* GeSiO4 in P21212, Al substituting for Ge, 1 in 4: DFT (PBE) (remark: doubtful: the moment doesn't fit the electron count, so bands are partly filled on this k-mesh) net μ_spin per cell 0.874 μ_B, maximum spin magnetic moment on a single atom 0.079 μ_B
* CoCuGe2(100) slab in Pmn2_1, 8.7 Å film: WC (remark: doubtful: it includes the strain energy of another functional's geometry) surface energy γ 1.56 J m-2
* HfZrO4 in C2/m, (100) surface, 11.8 Å film: DFT (PBE) (remark: doubtful: the cell's symmetry or starting geometry may have kept it from a lower structure) calculated minimum direct band gap 3.706 eV
* CSi2 in Imma, (110) surface, 3.8 Å film: DFT (PBEsol) calculated bandgap 0.00 eV